Q: What does r2SCAN+rVV10 give for the reaction N-W(NtBu)2(NMe2)* + NH3 + NH3 → N-W(NtBu)2(NH2)* + HNMe2 + NH3 (co-reactant's ligand exchange; following N-H* + W(NtBu)2(NMe2)2 → N-W(NtBu)2(NMe2)* + HNMe2; the grafted W is bonded to one NH of the surface) on β-Si₃N₄(0001) terminated with 6.0 NH₂ and 6.0 NH groups per nm² (1.50 nm² surface cell)?
A: The H-N distance at the transition state (a bond that the reaction forms, shorter of two) is 1.19 Å, the H-N distance at the transition state (a bond that the reaction forms, longer of two) is 1.34 Å, the TS bond length of the new W-N bond is 2.24 Å, the interatomic N-H distance at the TS for the shorter of two bonds that break is 1.25 Å, the transition-state N-H bond length, longer of the two bonds broken is 1.41 Å and the saddle-point distance R(W···N) of the bond broken in the reaction is 2.19 Å.

Task: estimate the r2SCAN+rVV10 result for the reaction O-Ni(iPr-amd)* + H2 → O-NiH* + HiPr-amd (co-reactant's ligand exchange; following O-H* + Ni(iPr-amd)2 → O-Ni(iPr-amd)* + HiPr-amd; the grafted Ni is bonded to one O and one OH of the surface; iPr-amd = N,N'-diisopropylacetamidinato) on α-cristobalite SiO₂(101) with 4.9 Q3 silanols (single Si-OH) per nm² (surface cell area 1.63 nm²) (remark: the reference surface isn't in its lowest form; the reference surface relaxed to a lower form; the saddle may be that of another motion).
Answer: transition-state interatomic distance of the H–N bond made in the reaction 2.21 Å, transition-state interatomic distance of the Ni–H bond made in the reaction 1.64 Å, TS bond length of the H–H bond that is cleaved 0.81 Å, transition-state interatomic distance of the Ni–N bond broken in the reaction, smaller of two values 1.88 Å, TS bond length of the longer of the two Ni–N bonds that are cleaved 2.65 Å and lower bound on the imaginary frequency of the transition state 74 cm^-1

Task: estimate the r2SCAN+rVV10 result for the reaction N-H* + SiH2(NEt2)2 → N-SiH2(NEt2)* + HNEt2 (first ligand exchange) on Si(100)-(2×1):NH₂,H (1 NH₂ + 1 H per dimer, all NH₂ on one side of the row) (1.18 nm² surface cell) (remark: crowded by its periodic images).
Answer: TS bond length of the new H-N bond 1.10 Å, TS bond length of the new Si-N bond 2.72 Å, saddle-point distance R(N···H) of the bond broken in the reaction 1.59 Å and saddle-point distance R(Si···N) of the bond broken in the reaction 1.96 Å